DFT results

crystal, case, theory, remark, result
the gas-phase reaction Rh(acac)(cod) → Rh(acac) + cod, "acac: acetylacetonate, cod: 1,5-cyclooctadiene", optB88-vdW//PBE0-D3(BJ), not checked against measurements; a ground state's spin is unsure, molar enthalpy of reaction at 298 K 368.9 kJ/mol
gas-phase reaction MoOBr2 → MoOBr + Br, -, rev-vdW-DF2//PBE0-D3(BJ), not checked against measurements, molar enthalpy of reaction at 298 K 381.8 kJ/mol
the gas-phase reaction Al(N(CH3)2)2(CH3O) → Al(N(CH3)2)(CH3N)(CH3O) + CH3, -, optB88-vdW//PBE0-D3(BJ), not checked against measurements, molar enthalpy of reaction at 298 K 347.3 kJ/mol
gas-phase reaction Al(MeCp)(CH3)2 → Al(MeCp) + C2H6, -, ωB97M(2)//PBE0-D3(BJ), not checked against measurements, molar enthalpy of reaction at 298 K 43.8 kJ/mol
gas-phase reaction TiH4 + NH3 → TiH3(NH2) + H2, -, ωB97M(2)//PBE0-D3(BJ), not checked against measurements, "reaction enthalpy change, ΔH_rxn (298 K) -139.0 kJ/mol"
gas-phase reaction AlH2(acac) → AlH(acac) + H, acac: acetylacetonate, RPBE//PBE0-D3(BJ), not checked against measurements, molar enthalpy of reaction at 298 K 327.1 kJ/mol
gas-phase reaction Rh(hfac)(cod) + NH3 → Rh(NH2)(cod) + Hhfac, "cod: 1,5-cyclooctadiene, hfac: hexafluoroacetylacetonato", PBE0-D3(BJ), not checked against measurements, "reaction enthalpy change, ΔH_rxn (298 K) 196.0 kJ/mol; reaction entropy at 298 K and 1 bar 59 J/(mol K)"
gas-phase reaction WOCl4 + SiH4 → W(O)HCl3 + SiH3Cl, -, CCSD(T)//PBE0-D3(BJ), not checked against measurements, "reaction enthalpy change, ΔH_rxn (298 K) -8.9 kJ/mol"
gas-phase reaction Al(CH2CHCH2)(CH3)2 → Al(CH2CHCH)(CH3) + CH4, -, optB88-vdW//PBE0-D3(BJ), not checked against measurements, molar enthalpy of reaction at 298 K 89.5 kJ/mol
exchange reaction MoO2Cl2(g) + AlH(CH3)2(g) → MoH(O)2Cl(g) + Al(CH3)2Cl(g), -, PW6B95-D3(BJ)//ωB97X-D3(BJ), not checked against measurements, enthalpy change from reactants to products at 298 K -42.4 kJ/mol
the gas-phase reaction Al(EtCp)(CH3)2 → Al(CH3)3 + cyclo[C(CH2)CHCHCHCH], -, rev-vdW-DF2//PBE0-D3(BJ), not checked against measurements, molar enthalpy of reaction at 298 K 138.4 kJ/mol
gas-phase reaction Al(CH3)Cl2 → Al(CH3)Cl + Cl, -, RPBE//PBE0-D3(BJ), not checked against measurements, molar enthalpy of reaction at 298 K 455.6 kJ/mol
the gas-phase abstraction Ru(PhEt)(chd) + OH → Ru(cyclo[C(CHCH3)CHCHCHCHCH])(chd) + H2O, "PhEt: ethylbenzene, chd: 1,3-cyclohexadiene", PW6B95-D3(BJ)//ωB97X-D3(BJ), the same calculation in ωB97M-V missed its lab check on transition metals' reaction enthalpies, enthalpy change from reactants to products at 298 K -121.7 kJ/mol
gas-phase reaction Si(CH3)3(N(CH3)2) + Si(O)(OSiH3)3 → Si(CH3)3(N(CH2)(CH3)) + Si(OH)(OSiH3)3, "second reactant: a molecular model of a non-bridging oxygen, which is an Si-O radical; surface modeled: silica", PBE0-D3(BJ)//ωB97X-D3(BJ), not checked against measurements, enthalpy change from reactants to products at 298 K -129.4 kJ/mol
the gas-phase reaction W(CH3)6 → W(CH3)5 + CH3, -, rev-vdW-DF2//PBE0-D3(BJ), -, molar enthalpy of reaction at 298 K 163.9 kJ/mol
formation of RuO3 and CO2 from RuO4 and CO by gas-phase O-atom transfer, -, PBE0-D3(BJ)//ωB97X-D3(BJ), the same calculation in ωB97M-V missed its lab check on transition metals' reaction enthalpies, enthalpy change from reactants to products at 298 K -189.5 kJ/mol
gas-phase reaction SeEt2 + HF → SeEtF + C2H6, -, CCSD(T)//PBE0-D3(BJ), not checked against measurements, "reaction enthalpy change, ΔH_rxn (298 K) 71.6 kJ/mol"
"MoOF4 + H2 → MoH(OH)F4 (addition, gas phase)", -, CCSD(T)//ωB97X-D3(BJ), not checked against measurements, enthalpy change from reactants to products at 298 K 136.8 kJ/mol
gas-phase silylation CoCp2 + SiH4 → Co(SiH3)Cp + CpH, -, ωB97M-V//ωB97X-D3(BJ), not checked against measurements, "enthalpy change from reactants to products at 298 K 137.2 kJ/mol; reaction Gibbs free energy (T = 100 °C, p = 1 bar) 112.2 kJ/mol; reaction Gibbs free energy (T = 200 °C, p = 1 bar) 105.6 kJ/mol; reaction Gibbs free energy (T = 300 °C, p = 1 bar) 99.2 kJ/mol; reaction Gibbs free energy (T = 400 °C, p = 1 bar) 92.8 kJ/mol"
the gas-phase reaction Co(iPr-amd)3 + H2O → Co(OH)(iPr-amd)2 + HiPr-amd, "iPr-amd: N,N'-diisopropylacetamidinato", ωB97M-V//PBE0-D3(BJ), not checked against measurements; a ground state's spin is unsure, "reaction enthalpy change, ΔH_rxn (298 K) 69.4 kJ/mol; ΔG (298 K, 1 bar) 35 kJ/mol; ΔG (500 K, 1 bar) 14 kJ/mol; ΔG (700 K, 1 bar) -7 kJ/mol"
gas-phase reaction BH2(NHtBu) → BH + tBuNH2, -, ωB97M-V//PBE0-D3(BJ), not checked against measurements, "reaction enthalpy change, ΔH_rxn (298 K) 499.3 kJ/mol; ΔG (298 K, 1 bar) 455 kJ/mol; ΔG (500 K, 1 bar) 424 kJ/mol; ΔG (700 K, 1 bar) 392 kJ/mol"
gas-phase reaction TaH3Cp2 → TaHCp2 + H2, -, CCSD(T)//PBE0-D3(BJ), not checked against measurements, molar enthalpy of reaction at 298 K 130.8 kJ/mol
gas-phase reaction Al(CH3)2Cl → Al(CH3)Cl + CH3, -, ωB97M(2)//PBE0-D3(BJ), not checked against measurements, molar enthalpy of reaction at 298 K 351.8 kJ/mol
gas-phase reaction MoF6 + Si(NH2)4 → Mo(NHSi(NH2)3)F5 + HF, second reactant: a molecular model of an amino group; surface modeled: silicon nitride, PW6B95-D3(BJ)//ωB97X-D3(BJ), not checked against measurements, enthalpy change from reactants to products at 298 K -3.4 kJ/mol
gas-phase reaction ZnHMe → Zn + CH4, -, ωB97M(2)//PBE0-D3(BJ), not checked against measurements, "reaction enthalpy change, ΔH_rxn (298 K) -33.1 kJ/mol"
the gas-phase reaction RuO4 + B(OH)(OSiH3)2 → RuO3(OB(OSiH3)2)(OH), second reactant: a molecular model of boron's hydroxyl; surface modeled: silica, r²SCAN-D4//ωB97X-D3(BJ), "not checked against measurements; a species has a lower, rearranged form", enthalpy change from reactants to products at 298 K 95.4 kJ/mol
the gas-phase reaction Al(dmap)(CH3)2 → Al(CH3N(CH3)CHCH(CH3)O)(CH3) + CH4, dmap: 1-dimethylamino-2-propoxide, ωB97M-V//PBE0-D3(BJ), not checked against measurements, molar enthalpy of reaction at 298 K 163.3 kJ/mol
the gas-phase ligand exchange RhF6 + AlCl3 → RhClF5 + AlCl2F, -, ωB97M-V//ωB97X-D3(BJ), not checked against measurements, "enthalpy change from reactants to products at 298 K -76.7 kJ/mol; reaction Gibbs free energy (T = 100 °C, p = 1 bar) -90.3 kJ/mol; reaction Gibbs free energy (T = 200 °C, p = 1 bar) -93.9 kJ/mol; reaction Gibbs free energy (T = 300 °C, p = 1 bar) -97.4 kJ/mol; reaction Gibbs free energy (T = 400 °C, p = 1 bar) -101.0 kJ/mol"
gas-phase reaction Rh(dmap)3 + H2 → RhH(dmap)2 + Hdmap, dmap: 1-dimethylamino-2-propoxo, ωB97M(2)//PBE0-D3(BJ), not checked against measurements, "reaction enthalpy change, ΔH_rxn (298 K) -5.4 kJ/mol"
gas-phase reaction Al(CH3)BrCl → AlBrCl + CH3, -, ωB97M-V//PBE0-D3(BJ), not checked against measurements, molar enthalpy of reaction at 298 K 354.7 kJ/mol
gas-phase reaction Ti(NEt2)4 + HF → TiF(NEt2)3 + HNEt2, -, r²SCAN-D4//PBE0-D3(BJ), not checked against measurements, "reaction enthalpy change, ΔH_rxn (298 K) -135.3 kJ/mol"
silyl-transfer reaction MoOF4 + Si2H6 → MoO(SiH3)F3 + SiH3F in the gas phase, -, r²SCAN-D4//ωB97X-D3(BJ), not checked against measurements, enthalpy change from reactants to products at 298 K -9.1 kJ/mol